Computed values

When a shorted capacitor of polar (Pca21) ZrO2 (001) between Mo(110) electrodes (8 cation planes thick, bcc Mo strained to fit the film, abrupt single-domain model, polarization counted from cubic fluorite, with 1 O removed for each outermost cation at its top interface, polarized away from the top interface) is calculated with PBEsol on r²SCAN+rVV10 geometries (remark: not checked against measurements; an energy is sensitive to the k-mesh; includes any change in the interface's reconstruction), the uncorrected energy cost of removing oxygen from the stoichiometric interface, with O₂ at 0 K as reference is 4.29 eV per O removed.